DFT results

compound; space group; case; theory; remark; result
Ba2CuO3; Immm; Sc substituting for Cu, 1 in 5; r2SCAN+SOC; doubtful: it includes the strain energy of another functional's geometry; energy of substitution -4.65 eV
Hf2CuAs4 (hafnium copper arsenide); P-4m2, tetragonal; point defect Ni_{Cu}, substitution level 1/4; GGA-PBEsol; -; density of electronic states g(E) within roughly 0.4 eV on either side of the Fermi level 0.259 states/eV per atom
Zn4P2SbAs5; Cm; -; r²SCAN; -; "mass density 5.051 g/cm3; ⟨dNN⟩ 2.369 Å; lattice parameter a 6.892 Å; cell length b 11.88 Å; c 6.582 Å; lattice parameter β (conventional cell) 90.47 °"
intermetallic MnPtCu2; I4/mmm, tetragonal; (100) slab, 5.5 Å thick layer; PBEsol+DMFT; -; "largest screened d-shell local moment in the paramagnetic phase 4.048 Bohr magnetons; maximum equal-time d-shell moment 4.114 Bohr magnetons"
NaCuMnSe2 (sodium copper manganese selenide); Cm, monoclinic; point defect Pb_{Cu}, substitution level 1/6; r²SCAN; -; "lattice parameter a 7.100 Å; cell length b 4.229 Å; c 7.289 Å; ⟨dNN⟩ (dopant site, 7-fold coordination) 3.031 Å; volumetric strain based on volume per atom 5.373 %"
CuSn2; Fm-3m; (111) surface, 11.1 Å film; HSEsol; doubtful: it includes the strain energy of another functional's geometry; surface energy 0.60 J/m²
intermetallic Ca3PdNi; P21/m, monoclinic; -; optPBE-vdW; -; density of electronic states g(E) within roughly 0.2 eV on either side of the Fermi level 0.518 states/eV per atom
intermetallic Ir4CuAuZn6; C2/m, monoclinic; -; r²SCAN; -; "density of electronic states g(E) within roughly 0.4 eV on either side of the Fermi level 0.221 states/eV per atom; shear modulus (VRH average) 77.91 GPa; Young's modulus (Voigt–Reuss–Hill average) 206.2 GPa; E_mix (ref. Ir2AuZn3 and Ir2CuZn3, both Cmmm) 3.680 meV per atom; Hill-averaged Poisson ratio 0.324; isotropic aggregate VP 4.560 km/s"
intermetallic Ti3Ga; Pmmn, orthorhombic; (100) slab, 4.6 Å thick layer; WC; -; density of electronic states g(E) within roughly 0.2 eV on either side of the Fermi level 1.714 states/eV per atom
intermetallic MgNb2Rh3; P4/mmm, tetragonal; (101) slab, 11.2 Å thick layer; HSE; -; density of electronic states g(E) within roughly 0.2 eV on either side of the Fermi level 0.501 states/eV per atom
CaMnF6 (calcium manganese fluoride); R-3, rhombohedral; neutral point defect Mn_{Ca}, cell size N_atoms = 32; r²SCAN; -; "total spin magnetic moment of the cell 17 Bohr magnetons; maximum atom-resolved spin moment 4.144 Bohr magnetons"
ZrTiSnS6; P1; -; rev-vdW-DF2; -; atomic volume 21.9 Å³ per atom
Zr6Al2P (zirconium aluminum phosphide); P-62m, hexagonal; (10-10) slab, 6.5 Å thick layer; LDA; -; density of electronic states g(E) within roughly 0.2 eV on either side of the Fermi level 1.476 states/eV per atom
ZrCs2Cl4Br2; C2/m, monoclinic; (100) slab, 12.8 Å thick layer; GGA-PBEsol; -; valence band maximum below the vacuum level 6.13 eV
α-rubidium azide; -; point defect Na_{Rb}, substitution level 1/8; LDA; -; "theoretical max. energy gap near EF 3.997 eV; theoretical energy gap between occupied and unoccupied states 3.997 eV"
Ti4Co5Ag; P4/mmm; (110) surface, 4.2 Å film; HSE; -; theoretical VBM–CBM gap 0.00 eV
Ti3Pt2Ga; P4/mmm; -; r2SCAN+rVV10+SOC; -; density of electronic states g(E) within roughly 0.4 eV on either side of the Fermi level 0.893 states/eV per atom
Cs6TaNbPo8; P-43m; -; r²SCAN; -; "mass density 5.505 g/cm3; ⟨dNN⟩ 3.132 Å; lattice parameter a 9.388 Å; Ta–neighbour distance averaged over the 4 closest atoms 2.709 Å; Nb–neighbour distance averaged over the 4 closest atoms 2.714 Å"
Ca2PdPtIn12; I4/mmm; -; GGA-PBEsol; -; atomic volume 24.8 Å³ per atom
AuAsTe; P-1, triclinic; (100) slab, 11.8 Å thick layer; GGA-PBEsol; -; surface energy 0.45 J/m²
CdZnTe2 (cadmium zinc telluride); P1, triclinic; point defect Cu_{Zn} (site 1 of 3), substitution level 1/6; HSE; -; "theoretical max. energy gap near EF 1.603 eV; theoretical energy gap between occupied and unoccupied states 0.000 eV"
Mo3TaSe2S4Te2; Cm, monoclinic; -; LDA; -; density of electronic states g(E) within roughly 0.4 eV on either side of the Fermi level 0.316 states/eV per atom
intermetallic Nd2Cu2Cd; Cmmm, orthorhombic; -; GGA-PBEsol; -; total magnetic moment per atom 1.48 Bohr magnetons per atom
BiRhF6; R-3; Si substituting for Bi, 1 in 4; MS-B86bl; -; "total spin magnetic moment of the cell 1 Bohr magnetons; maximum atom-resolved spin moment 0.297 Bohr magnetons"